With transition-state theory on optB88-vdW//r2SCAN+rVV10, we obtain for the reaction [C4H10N]* + MoCl5 → Cl* + [C4H10N]MoCl4 at a full inhibitor layer of butylamine (bound by BuNH2 → C4H10N* + ½ H2; 6.1 per nm²) on clean W(110) surface (1.48 nm² supercell, gas pressure 10 Pa) (remark: not checked against measurements; each molecule is taken to wait as the bound ion; from a constrained structure, not a true saddle; other bonds change too; the top may be a constrained point on the way into the layer; with estimated vibrations) a log10(k_rev/s⁻¹) at 400 °C of 9.3. Calculations on the reaction O-H* + MoF6 → O-MoF5* + HF on TiN(111) covered by a complete O layer continuing the N sublattice, with H on one third of the O atoms (0.93 nm² supercell, gas pressure 10 Pa) with transition-state theory on r2SCAN+rVV10 (remark: this method missed its lab check on sticking probabilities) yield a log10(k_rev/s⁻¹) at 250 °C of 8.8 and a log10 of the fraction of impinging molecules that react at 250 °C of 0.0.